| compound | space group | theory | ρ [g cm⁻³] | average distance from each atom to its closest neighbor [Å] | lattice parameter along the a axis [Å] | unit-cell parameter b [Å] | c lattice constant [Å] | ⟨d⟩ from the Ta site to its 10 NNs [Å] | experiment |
|---|---|---|---|---|---|---|---|---|---|
| TaGe2 | Fddd | r2SCAN meta-GGA | 11.15 | 2.612 | 4.967 | 8.812 | 8.876 | 2.814 | TaGe2 (CrSi2 type, P6222): density = 11.392 g/cm³ (X-ray density) |